[DFT (r2SCAN)] wurtzite GaN, Be_Ga defect, charge -1: on-site force constant of Be (softest direction) = 9.3 eV/Å², on-site force constant of Be (intermediate direction) = 9.5 eV/Å², on-site force constant of Be (stiffest direction) = 9.5 eV/Å²
[DFT (PBEsol)] monoclinic HfO₂ (space group No. 14), Be_Hf defect, charge -2, Be relaxed off the site, like an interstitial beside a vacancy: on-site force constant of Be (softest direction) = 7.6 eV/Å², on-site force constant of Be (intermediate direction) = 16.4 eV/Å², on-site force constant of Be (stiffest direction) = 25.1 eV/Å²